Simulation summary

La2SnSe4 (space group C2/m, No. 12) | r²SCAN | volumetric mass density: 5.150 g/cc | mean nearest-neighbour (NN) spacing: 2.967 angstrom | lattice parameter a: 15.37 angstrom | lattice parameter b: 4.368 angstrom | unit cell dimension c: 7.701 angstrom | β angle of the conventional unit cell: 117.3 degrees